Simulation summary

Al2OY6 in Fm-3m, cubic
functional: SevenNet-0 (machine-learned potential)
ΔH_f: -0.8 eV/atom

NNi2Si2Sr in I4/mmm, tetragonal, (100) surface plane, 3.8 Å film
functional: r²SCAN
mean density of states in a window of roughly ±0.2 eV centred on E_F: 0.504 states/eV per atom

Li in Im-3m, cubic
functional: PBEsol
calculated E_g: 0.0 eV
expt.: band gap 0 eV (bcc, a metal, no gap)

AgBa8Rh3 in R-3m, rhombohedral, neutral native barium interstitial (Ba_i), 24-atom cell
functional: r²SCAN
maximum atomic displacement in the host lattice: 0.776 Å

Nb3Br8, neutral Br vacancy (site 3 of 4) in a sheet, 33-atom cell, Br-rich
functional: PBEsol
formation enthalpy: 3.1 eV

Nb3Pd in Pm-3n, cubic, neutral hydrogen interstitial defect (H_i), 32-atom cell
functional: PBEsol
mean density of states in a window of roughly ±0.4 eV centred on E_F: 1.067 states/eV per atom

Co9Nb2W in R3m, rhombohedral, neutral cobalt-site vacancy (VCo) (site 3 of 3), 36-atom cell, from the pure elements
functional: PET-OMat-S (machine-learned potential)
formation enthalpy: 1.9 eV

Na2CdGeO4 in I-4, (100) surface, 12.8 Å film
functional: LDA
remark: doubtful: it includes the strain energy of another functional's geometry
E_surf: 1.0 J m-2

Zn2SnGeW2O12 in P-3
functional: mTASK
average electron effective mass: 1.28 m_0

ordered Hf0.125Zr0.875N in P-6m2, hexagonal, carbon substitutional on nitrogen (CN) (site 2 of 4), 12.5% C
functional: r²SCAN
cell length a: 3.192 Å
cell parameter along the c axis: 21.99 Å
doped-site bond distance d_avg, averaged over the 6 nearest neighbours: 2.287 Å
relative variation of the volume per atom: 1.085 %

HfK2O6Zr in Cm, monoclinic
functional: TASK
average electron effective mass: 1.22 m_0

NaMgAsO4 in I-4, Si substituting for As, 1 in 5
functional: r²SCAN
total spin moment m_s of the cell: 1 μ_B
maximum site-projected spin moment: 0.211 μ_B

Co2NiPd3 in P3m1, trigonal, (11-20) surface plane, 5.3 Å film
functional: PBEsol
mean density of states in a window of roughly ±0.2 eV centred on E_F: 1.431 states/eV per atom
spin polarisation near the Fermi level: -57.38 %
maximum site-projected spin moment: 2.003 μ_B

HfNb2S8Zr in C2/m, monoclinic
functional: rVV10
mean density of states in a window of roughly ±0.4 eV centred on E_F: 0.386 states/eV per atom

Sr3Al2Si2 in Immm, (010) surface, 9.5 Å film
functional: r²SCAN
E_surf: 0.9 J m-2

CCr2Si2Y2 in C2/m, monoclinic, (100) surface plane, 8.5 Å film
functional: HSE06
remark: doubtful: it includes the strain energy of another functional's geometry
E_surf: 1.2 J m-2

FH3K4 in I4/mmm, tetragonal
functional: r²SCAN
cell length a: 5.535 Å
cell parameter along the c axis: 11.12 Å

ordered Mg0.5Cd0.5S in P-4m2, tetragonal, (100) surface plane, 18.3 Å film
functional: HISS
electron affinity (EA): 3.5 eV

AgInTe2 in Pna2_1, orthorhombic, lead substitutional on indium (PbIn), 1 in 8
functional: PET-OMat-S (machine-learned potential)
ΔE_sub: 0.8 eV

Pb2SrTe3 in C2/m, monoclinic, tin substitutional on lead (SnPb), 1 in 10
functional: PBEsol
ΔE_sub: 0.2 eV

Ti3Pt2Zn in Pmma
functional: HISS
remark: doubtful
maximum site-projected spin moment: 0.760 μ_B

BaPbTiSnO6 in Pmmm
functional: HSE06
mean nearest-neighbour (NN) distance of lead for a coordination number of 12: 2.841 Å

BiSb3S2Se4 in Pm
functional: r²SCAN+D3(BJ)
average electron effective mass: 0.15 m_0

AgAu3Ba2Ga4 in C222, orthorhombic, calcium substitutional on barium (CaBa), 1 in 6
functional: HSE06
mean density of states in a window of roughly ±0.4 eV centred on E_F: 0.436 states/eV per atom